formula	space group	system	theory	result
BaZnIn6	P4/mmm	(100) surface	r²SCAN	surface energy 0.53 J/m2
monoclinic Rb$_3$Gd$_2$ScO$_6$ (rubidium gadolinium scandium oxide)	C2/m	-	r2SCAN+rVV10	volume 16.4 Å³/atom